Simulation summary

Compound & Symmetry & Theory & Magnetic moment [μB/atom] \\
\hline
cubic Sr$_2$ScUO$_6$ & No. 225 & r2SCAN & 0.00 \\